Simulation summary

compound & symmetry & functional & density of states within about 0.4 eV of the Fermi level [states/eV per atom] \\
\hline
hexagonal TiAl$_{3}$C$_{3}$ & P6$_{3}$/mmc & DFT (r2SCAN) & 0.218 \\